Calculated properties

NH2/NH-terminated amorphous Si3N4 after structural rearrangement, one impact of a neutral 25 eV H atom, at normal incidence, lateral offsets 1.12 Å from N (4.2 Å down from the top) and 0.41 Å from Si (5.2 Å down from the top), surface at 0 K
functional: r²SCAN molecular dynamics
remark: not checked against measurements; the slab is thin for this impact; one trajectory, not a mean; a learned potential made the glass
kinetic energy of the transmitted H: 21.31 eV
share of its energy that the transmitted H keeps: 85.3 %
exit angle of the transmitted H (from the normal): 22 degrees
scattering angle of the transmitted H (from its incident direction): 22 degrees